formula & symmetry & system & method & remark & formation energy [eV] \\
\hline
Al$_3$InP$_2$Sb$_2$ & P1, #1 & neutral P vacancy defect (next to 2 Al and 2 In), 32-atom simulation cell, with respect to the elemental phases & DFT-PBEsol & doubtful: it includes the strain energy of another functional's geometry & 2.74 \\
Ge$_4$Si & C2/m, #12 & neutral Ge vacancy defect (site 2 of 4), 30-atom simulation cell, Ge-rich chemical potentials & PET-OMat-S (machine-learned potential) & - & 2.46 \\
Ge$_5$N$_8$Si & Cc, #9 & neutral antisite Si on the Ge sublattice (site 1 of 5), 28-atom simulation cell, with respect to the elemental phases & PET-OMat-S (machine-learned potential) & - & -2.29 \\
1T-titanium diselenide & - & neutral Li interstitial, 27-atom simulation cell, Se-rich chemical potentials & r²SCAN+rVV10 & doubtful: it includes the strain energy of another functional's geometry & -1.66 \\
Ca$_2$N$_2$Zn & I4/mmm, #139 & neutral N vacancy defect, 25-atom simulation cell, with respect to the elemental phases & SCAN & doubtful: it includes the strain energy of another functional's geometry & 2.01 \\
Mo$_3$S$_4$Te$_2$ & - & neutral Mo vacancy defect (next to 3 S and 3 Te) in a sheet, 27-atom simulation cell, with respect to the elemental phases & DFT (LDA) & doubtful: it includes the strain energy of another functional's geometry & 5.09 \\
NTaV & P4/nmm, #129 & neutral native N interstitial, 24-atom simulation cell, with respect to the elemental phases & SCAN & doubtful: it includes the strain energy of another functional's geometry & -1.13 \\
Cd$_2$GeO$_6$Sn & R3, #146 & neutral antisite Sn on the Ge sublattice, 40-atom simulation cell, with respect to the elemental phases & DFT-PBE & - & 0.07 \\
CdO$_2$Zn & P$\bar{4}$m2, #115 & neutral O vacancy defect, biaxially strained by -2.4% in the (001) plane (ordered-cell indices), supercell of 32 atoms, chemical potentials of the pure elements & MACE-MPA-0 (machine-learned potential) & - & 3.15 \\
AlAs & I-4m2 & neutral Al interstitial, under -1% of biaxial strain in the (001) plane, 32-atom cell, Al-rich & MACE-MPA-0 (machine-learned potential) & - & 2.05 \\
As$_2$Hf$_3$S$_3$ & P$\bar{6}$2m, #189 & neutral As vacancy defect, 24-atom simulation cell, with respect to the elemental phases & DFT-PBEsol & - & 1.85 \\
willemite-II silicon nitride & I$\bar{4}$3d, #220 & neutral H interstitial, 28-atom simulation cell, Si-rich chemical potentials & DFT-PBEsol & - & 2.90 \\
δ-dinickel silicide & - & neutral antisite Ni on the Si sublattice, 24-atom simulation cell, Si-rich chemical potentials & DFT-PBEsol & - & 2.84 \\
WMoSe4 & P-6m2 & neutral W-on-Mo antisite, 24-atom cell, from the pure elements & optB86b-vdW & doubtful: it includes the strain energy of another functional's geometry & 0.39 \\
As$_2$In$_3$P & P3m1, #156 & neutral In vacancy defect (next to 3 As and 1 P), 24-atom simulation cell, with respect to the elemental phases & WC & doubtful: it includes the strain energy of another functional's geometry & 3.59 \\
GaIn$_2$P$_3$ & Imm2, #44 & neutral P vacancy defect (next to 2 Ga and 2 In), 30-atom simulation cell, with respect to the elemental phases & DFT (LDA) & doubtful: it includes the strain energy of another functional's geometry & 3.14 \\
cubic Cu$_5$Lu & - & neutral Cu vacancy defect (16-fold site), 24-atom simulation cell, Cu-rich chemical potentials & r²SCAN+SOC & doubtful: it includes the strain energy of another functional's geometry & 1.20 \\
B1 strontium selenide & - & neutral native Se interstitial, 32-atom simulation cell, Se-rich chemical potentials & DFT-r2SCAN & - & 2.12 \\
gamma-CuTi & P4/nmm, #129 & neutral Ti vacancy defect, 32-atom simulation cell, Ti-rich chemical potentials & DFT (LDA) & doubtful: it includes the strain energy of another functional's geometry & 3.41 \\
SSeW & - & neutral antisite S on the W sublattice in a sheet, 36-atom simulation cell, with respect to the elemental phases & DFT-PBEsol & - & 5.29 \\
Si$_2$TiW & Pmm2, #25 & neutral W vacancy defect, 32-atom simulation cell, with respect to the elemental phases & DFT-PBE & doubtful: it includes the strain energy of another functional's geometry & 1.49 \\
Fe4O3F5 & Amm2 & neutral O vacancy (site 3 of 3), 24-atom cell, from the pure elements & DFT-PBE & doubtful & 2.88 \\
aluminum niobate & I$\bar{4}$m2, #119 & neutral native O interstitial, 30-atom simulation cell, with respect to the elemental phases & BLYP & doubtful: it includes the strain energy of another functional's geometry & 1.80 \\
rock-salt tantalum carbide & Fm$\bar{3}$m, #225 & neutral Ta vacancy defect, 32-atom simulation cell, Ta-rich chemical potentials & PW91 & doubtful: it includes the strain energy of another functional's geometry & 3.95 \\
TeSe5 & P1 & neutral Se vacancy (site 1 of 5), 30-atom cell, Te-rich & PBEsol+D3(BJ) & doubtful: it includes the strain energy of another functional's geometry & 1.88 \\
PtPdTe4 & P21/c & neutral Pt vacancy, 24-atom cell, from the pure elements & SevenNet-0 (machine-learned potential) & doubtful: it includes the strain energy of another functional's geometry & 1.02 \\
AlAs$_3$Ga$_2$ & P3m1, #156 & neutral As vacancy defect (next to 1 Al and 3 Ga), 24-atom simulation cell, with respect to the elemental phases & DFT-PBE & - & 2.98 \\
InAl2N3 & Cm & neutral In vacancy (site 2 of 2), 36-atom cell, from the pure elements & DFT-r2SCAN & doubtful: it includes the strain energy of another functional's geometry & 6.04 \\
germanium nitride & I$\bar{4}$3d, #220 & neutral N vacancy defect, 28-atom simulation cell, N-rich chemical potentials & PBE+D3 & doubtful: it includes the strain energy of another functional's geometry & 2.53 \\
Al$_3$AsGaP$_3$ & R3m, #160 & neutral P vacancy defect (next to 1 Al and 3 Ga), 32-atom simulation cell, with respect to the elemental phases & DFT-r2SCAN & doubtful: it includes the strain energy of another functional's geometry & 3.65 \\
Si$_{13}$Sn & Cm, #8 & neutral antisite Sn on the Si sublattice (site 4 of 13), 42-atom simulation cell, Sn-rich chemical potentials & PET-OMat-S (machine-learned potential) & - & 0.55 \\
AsIn$_3$P$_2$ & I$\bar{4}$m2, #119 & neutral antisite P on the As sublattice, 30-atom simulation cell, with respect to the elemental phases & DFT-PBEsol & - & -0.04 \\